We ran RPBE//r²SCAN+rVV10 on the reaction Ga* + 3 F* + 2 CH4(g) → Ga vacancy + GaF(CH3)2(g) + 2 HF(g) at a top Ga atom (originally bonded to 5 F) on fivefold site of GaF$_3$(01$\bar{1}$2) (2.01 nm² cell) (remark: r2SCAN+rVV10 missed its lab check on which materials etch) and found that its overall reaction energy per atom removed is 3.79 eV. We ran HSE06-D3(BJ)//r²SCAN+rVV10 on the etch reaction AlF3(s) + H2(g) → AlHF2(g) + HF(g) of bulk AlF3 (R-3c) (remark: only r2SCAN+rVV10 has a lab check's verdict) and found that its overall reaction energy per atom removed is 4.58 eV. When the reaction Hf* + 4 F* + 2 HNMe2(g) → Hf vacancy + HfF2(NMe2)2(g) + 2 HF(g) at a top Hf atom (originally bonded to 6 F) on amorphous HfF4 (1.39 nm² cell) is calculated with ωB97M-V//r²SCAN+rVV10 (remark: r2SCAN+rVV10 missed its lab check on which materials etch; one site of one small amorphous model), the overall reaction energy per atom removed is 5.30 eV. When the reaction Hf* + 4 F* + 3 HCOOH(g) → Hf vacancy + HfF(HCOO)3(g) + 3 HF(g) at a top Hf atom (originally bonded to already come out onto the surface, 6.3 Å from its site, and has 6 F) on fluorinated monoclinic HfO2(-111), with 18.3 F per nm² (in a rebuilt form of the surface, 1.31 nm² cell) is calculated with r²SCAN+rVV10 (remark: this method missed its lab check on which materials etch; the surface has many rebuilt forms, and lower ones may exist; the surface is metastable, as it has a lower form), the overall reaction energy per atom removed is 3.23 eV. When the reaction Al* + 3 F* + 2 HNMe2(g) → Al vacancy + AlF(NMe2)2(g) + 2 HF(g) at a top Al atom (originally bonded to 3 F and 3 O) on surface-fluorinated α-Al$_2$O$_3$(0001), 10.2 F nm⁻² (in a rebuilt form of the surface, 1.37 nm² cell) is calculated with ωB97M-V//r²SCAN+rVV10 (remark: r2SCAN+rVV10 missed its lab check on which materials etch; the starting site has a lower form; the surface has many rebuilt forms, and lower ones may exist), the overall reaction energy per atom removed is 6.53 eV. We ran rev-vdW-DF2//r²SCAN+rVV10 on the reaction Hf* + 4 Cl* + Htfac(g) → Hf vacancy + HfCl3(tfac)(g) + HCl(g) (tfac = trifluoroacetylacetonate) at a top Hf atom (originally bonded to 4 O and 3 Cl) on Cl-terminated m-HfO$_2$($\bar{1}$11) (9.2 Cl nm⁻²) (1.31 nm² cell) (remark: r2SCAN+rVV10 missed its lab check on which materials etch; includes the strain of a crowded layer; may include a rearrangement of the surface) and found that its overall reaction energy per atom removed is 0.58 eV. We ran r²SCAN+rVV10 on the reaction Hf* + 4 F* + 4 C2H6(g) → Hf vacancy + Hf(C2H5)4(g) + 4 HF(g) at a top Hf atom (originally bonded to 6 F) on HfF$_4$(100) surface (1.52 nm² cell) (remark: this method missed its lab check on which materials etch) and found that its overall reaction energy per atom removed is 13.80 eV. We ran r²SCAN+rVV10 on the reaction In* + 3 F* + 2 Al(CH3)3(g) → In vacancy + InF(CH3)2(g) + 2 AlF(CH3)2(g) at a top In atom (originally bonded to 3 O and 3 F) on surface-fluorinated bixbyite In$_2$O$_3$(111) (F coverage: 3.4 atoms/nm²) (1.78 nm² cell) (remark: this method missed its lab check on which materials etch) and found that its overall reaction energy per atom removed is 3.67 eV. We ran HSE06-D3(BJ)//r²SCAN+rVV10 on the etch reaction NiCl2(s) + 2 THF(g) → NiCl2(THF)2(g) of bulk NiCl2 (R-3m) (remark: only r2SCAN+rVV10 has a lab check's verdict) and found that its overall reaction energy per atom removed is 0.69 eV.